Calculated properties

compound  space group  case  functional  remark  result
tetragonal germanium dioxide  -  Ge vacancy paired with As at the Ge position (VGe–AsGe)  DFT-HSE06  As_Ge–v_Ge(+1) can rearrange into a lower defect; the host may rearrange around As_Ge–v_Ge(+1); As_Ge–v_Ge can rearrange into a lower defect; shallow levels aren't counted  highest stable charge state q_max 1 e
wurtzite gallium nitride  #186  Li at the Ga position paired with C at the N position (LiGa–CN)  DFT-HSE06  C_N–Li_Ga(+5) can rearrange into a lower defect; C_N–Li_Ga(+5) may not be converged; C_N–Li_Ga can rearrange into a lower defect; shallow levels aren't counted  highest stable charge state q_max 5 e
zinc-blende GaP  F-43m  Mg on Ga's site next to Zn on Ga's site  DFT-HSE06  shallow levels aren't counted  highest stable charge state q_max -1 e; lowest stable charge state -2 e
4H-SiC  P63mc  Be on Si's site next to Ga on Si's site  DFT-HSE06  shallow levels aren't counted  highest stable charge state q_max 0 e; lowest stable charge state -3 e